First-principles data

compound & system & theory & remark & result \\
\hline
wurtzite AlN with Gd on 8.33% of the cation sites & (0001) film at -3% biaxial strain, one quasi-random Al44Gd4N48 cell & r²SCAN & not checked against measurements & static permittivity perpendicular to c (at fixed strain) 8.25; static permittivity along c (at fixed strain) 9.76 \\
wurtzite AlN with Zn on 25% of the cation sites and Ta on 12.5% of the cation sites & stress-free, one quasi-random Al30Zn12Ta6N48 cell & LDA & - & static permittivity perpendicular to c (at fixed strain) 10.04; static permittivity along c (at fixed strain) 13.01 \\
wurtzite-structure Al$_{0.75}$Sc$_{0.25}$N with 8.33% of its cation sites occupied by Ga & (0001) growth plane, +3% biaxial strain, disorder represented by a single quasi-random Al$_{32}$Sc$_{12}$Ga$_4$N$_{48}$ supercell & PBEsol & not checked against measurements & static permittivity perpendicular to c (at fixed strain) 10.29; static permittivity along c (at fixed strain) 15.47 \\
wurtzite-structure BeO with 4.17% of its cation sites occupied by Zn & fully relaxed, single Be$_{46}$Zn$_2$O$_{48}$ SQS & r²SCAN & not checked against measurements & static permittivity perpendicular to c (at fixed strain) 6.92; static permittivity along c (at fixed strain) 7.70; optical permittivity perpendicular to c 2.99; optical permittivity along c 3.05 \\
Al$_{0.75}$Sc$_{0.25}$N (wurtzite), Hf content 6.25% of cation sites, compensating cation vacancies 2.08% of cation sites & (0001) growth plane, -1% biaxial strain, disorder represented by a single quasi-random Al$_{32}$Sc$_{12}$Hf$_3$N$_{48}$ supercell & r2SCAN+rVV10 & not checked against measurements & static permittivity perpendicular to c (at fixed strain) 9.35; static permittivity along c (at fixed strain) 14.32 \\
wurtzite-structure Al$_{0.67}$Sc$_{0.33}$N with 8.33% of its cation sites occupied by In & fully relaxed, single Al$_{28}$Sc$_{16}$In$_4$N$_{48}$ SQS & r2SCAN+rVV10 & - & static permittivity perpendicular to c (at fixed strain) 9.71; static permittivity along c (at fixed strain) 13.00 \\
La-doped wurtzite AlN with La on 8.33% of cation sites, filling adjacent (0001) planes one after another & Al$_{44}$La$_4$N$_{48}$ cell at its equilibrium lattice parameters & HSE06 & - & static permittivity perpendicular to c (at fixed strain) 9.49; static permittivity along c (at fixed strain) 10.79 \\
(Sr, Zr)-codoped w-GaN with Sr on 4.17% and Zr on 4.17% of cation sites & fully relaxed, single Ga$_{44}$Sr$_2$Zr$_2$N$_{48}$ SQS & PBEsol & not checked against measurements & static permittivity perpendicular to c (at fixed strain) 10.82; static permittivity along c (at fixed strain) 12.45 \\
wurtzite-structure AlN with 8.33% of its cation sites occupied by Sc & (0001) growth plane, -2% biaxial strain, disorder represented by a single quasi-random Al$_{44}$Sc$_4$N$_{48}$ supercell & r2SCAN+rVV10 & not checked against measurements & static permittivity perpendicular to c (at fixed strain) 7.93; static permittivity along c (at fixed strain) 9.46 \\
wurtzite Al$_{0.75}$Sc$_{0.25}$N with Zn on 18.8% of the cation sites and compensating vacancies on 6.25% of the N sites & fully relaxed, single Al$_{27}$Sc$_{12}$Zn$_9$N$_{45}$ SQS & r²SCAN & - & static permittivity perpendicular to c (at fixed strain) 9.26; static permittivity along c (at fixed strain) 13.23 \\
(Li, Si)-codoped w-AlN with Li on 4.17% and Si on 8.33% of cation sites & fully relaxed, single Al$_{42}$Si$_4$Li$_2$N$_{48}$ SQS & HSE06 & - & static permittivity perpendicular to c (at fixed strain) 7.87; static permittivity along c (at fixed strain) 9.33 \\
(Ca, Sn)-codoped w-GaN with Ca on 12.5% and Sn on 12.5% of cation sites & fully relaxed, single Ga$_{36}$Ca$_6$Sn$_6$N$_{48}$ SQS & r²SCAN & not checked against measurements & static permittivity perpendicular to c (at fixed strain) 10.84; static permittivity along c (at fixed strain) 12.04 \\
wurtzite-structure GaN with 4.17% of its cation sites occupied by B & (0001) growth plane, -1% biaxial strain, disorder represented by a single quasi-random Ga$_{46}$B$_2$N$_{48}$ supercell & r²SCAN & not checked against measurements & static permittivity perpendicular to c (at fixed strain) 9.44; static permittivity along c (at fixed strain) 10.64 \\
(Zn, Hf)-codoped w-Al$_{0.67}$Sc$_{0.33}$N with Zn on 2.08% and Hf on 2.08% of cation sites & fully relaxed, single Al$_{30}$Sc$_{16}$HfZnN$_{48}$ SQS & LDA & - & static permittivity perpendicular to c (at fixed strain) 9.95; static permittivity along c (at fixed strain) 14.56 \\
(Mg, Ta)-codoped w-GaN with Mg on 25% and Ta on 12.5% of cation sites & fully relaxed, single Ga$_{30}$Mg$_{12}$Ta$_6$N$_{48}$ SQS & r2SCAN+rVV10 & not checked against measurements & static permittivity perpendicular to c (at fixed strain) 10.27; static permittivity along c (at fixed strain) 11.93 \\
wurtzite ZnO with a Mg cation site fraction of 25% and every dopant column along c fully occupied & Zn$_{36}$Mg$_{12}$O$_{48}$ cell at its equilibrium lattice parameters & HSE06 & not checked against measurements & static permittivity perpendicular to c (at fixed strain) 7.30; static permittivity along c (at fixed strain) 8.25 \\
wurtzite-structure Al$_{0.67}$Sc$_{0.33}$N with 16.7% of its cation sites occupied by B & (0001) growth plane, -2% biaxial strain, disorder represented by a single quasi-random Al$_{24}$Sc$_{16}$B$_8$N$_{48}$ supercell & r2SCAN+rVV10 & not checked against measurements & static permittivity perpendicular to c (at fixed strain) 11.05; static permittivity along c (at fixed strain) 15.50 \\
Al$_{0.67}$Sc$_{0.33}$N (wurtzite), Hf content 6.25% of cation sites, compensating cation vacancies 2.08% of cation sites & fully relaxed, single Al$_{28}$Sc$_{16}$Hf$_3$N$_{48}$ SQS & HSE06 & - & static permittivity perpendicular to c (at fixed strain) 9.56; static permittivity along c (at fixed strain) 14.08 \\
(Be, Sn)-codoped w-AlN with Be on 8.33% and Sn on 8.33% of cation sites & fully relaxed, single Al$_{40}$Be$_4$Sn$_4$N$_{48}$ SQS & r²SCAN & - & static permittivity perpendicular to c (at fixed strain) 8.62; static permittivity along c (at fixed strain) 10.36 \\
wurtzite-structure Al$_{0.67}$Sc$_{0.33}$N with 16.7% of its cation sites occupied by Gd & fully relaxed, single Al$_{24}$Sc$_{16}$Gd$_8$N$_{48}$ SQS & r²SCAN & - & static permittivity perpendicular to c (at fixed strain) 10.92; static permittivity along c (at fixed strain) 15.41 \\
wurtzite Al$_{0.75}$Sc$_{0.25}$N with Mg on 12.5% of the cation sites and compensating vacancies on 4.17% of the N sites & fully relaxed, single Al$_{30}$Sc$_{12}$Mg$_6$N$_{46}$ SQS & HSE06 & - & static permittivity perpendicular to c (at fixed strain) 9.12; static permittivity along c (at fixed strain) 13.28 \\
(Li, In)-codoped w-ZnO with Li on 25% and In on 25% of cation sites & fully relaxed, single Zn$_{24}$Li$_{12}$In$_{12}$O$_{48}$ SQS & PBEsol & not checked against measurements; the gap is narrow, which makes responses unsure & static permittivity perpendicular to c (at fixed strain) 11.42; static permittivity along c (at fixed strain) 15.05 \\
wurtzite-structure AlN with 16.7% of its cation sites occupied by Gd & fully relaxed, single Al$_{40}$Gd$_8$N$_{48}$ SQS & LDA & - & static permittivity perpendicular to c (at fixed strain) 9.76; static permittivity along c (at fixed strain) 11.88 \\
wurtzite GaN with Ca on 16.7% of the cation sites and Ti on 16.7% of the cation sites & (0001) film at -2% biaxial strain, one quasi-random Ga32Ca8Ti8N48 cell & r2SCAN+rVV10 & not checked against measurements & static permittivity perpendicular to c (at fixed strain) 11.26; static permittivity along c (at fixed strain) 13.24 \\
Zn$_{0.67}$Mg$_{0.33}$O (wurtzite), Sn content 4.17% of cation sites, compensating cation vacancies 4.17% of cation sites & fully relaxed, single Zn$_{28}$Mg$_{16}$Sn$_2$O$_{48}$ SQS & r2SCAN+rVV10 & not checked against measurements & static permittivity perpendicular to c (at fixed strain) 7.25; static permittivity along c (at fixed strain) 11.23 \\
wurtzite BeO with Zn on 8.33% of the cation sites & stress-free, one quasi-random Be44Zn4O48 cell & r²SCAN & not checked against measurements & static permittivity perpendicular to c (at fixed strain) 7.12; static permittivity along c (at fixed strain) 7.95; optical permittivity perpendicular to c 3.04; optical permittivity along c 3.09 \\
(Zn, Si)-codoped w-Al$_{0.67}$Sc$_{0.33}$N with Zn on 2.08% and Si on 2.08% of cation sites & fully relaxed, single Al$_{30}$Sc$_{16}$SiZnN$_{48}$ SQS & HSE06 & - & static permittivity perpendicular to c (at fixed strain) 9.29; static permittivity along c (at fixed strain) 13.02 \\
wurtzite GaN with In on 16.7% of the cation sites & (0001) film at 0% biaxial strain, one quasi-random Ga40In8N48 cell & r²SCAN & not checked against measurements & static permittivity perpendicular to c (at fixed strain) 10.18; static permittivity along c (at fixed strain) 11.30 \\
wurtzite AlN with Lu on 8.33% of the cation sites & (0001) film at +3% biaxial strain, one quasi-random Al44Lu4N48 cell & PBEsol & not checked against measurements & static permittivity perpendicular to c (at fixed strain) 9.28; static permittivity along c (at fixed strain) 11.74 \\
wurtzite AlN with La on 33.3% of the cation sites & (0001) film at +1% biaxial strain, one quasi-random Al32La16N48 cell & LDA & not checked against measurements & static permittivity perpendicular to c (at fixed strain) 16.84; static permittivity along c (at fixed strain) 18.64 \\
wurtzite AlN with Zn on 8.33% of the cation sites and Ti on 8.33% of the cation sites & stress-free, one quasi-random Al40Zn4Ti4N48 cell & HSE06 & - & static permittivity perpendicular to c (at fixed strain) 8.66; static permittivity along c (at fixed strain) 11.36 \\
wurtzite-structure Al$_{0.75}$Sc$_{0.25}$N with 4.17% of its cation sites occupied by B & fully relaxed, single Al$_{34}$Sc$_{12}$B$_2$N$_{48}$ SQS & PBEsol & - & static permittivity perpendicular to c (at fixed strain) 9.93; static permittivity along c (at fixed strain) 13.37 \\